DFT results

With DFT-PBEsol, we obtain for Pt3Al4 [C2/m] an E_form of -0.74 eV/atom.

With revPBE, we obtain for W4Ag3 [Fmm2] (remark: doubtful: it includes the strain energy of another functional's geometry) an E_form of 0.41 eV/atom.

With DFT-PBEsol, we obtain for an isolated sheet of WMoO4 an E_form of -2.03 eV/atom.

With r²SCAN+rVV10, we obtain for MnCd2S3 [I-4m2] (remark: doubtful: it includes the strain energy of another functional's geometry) an E_form of -0.94 eV/atom.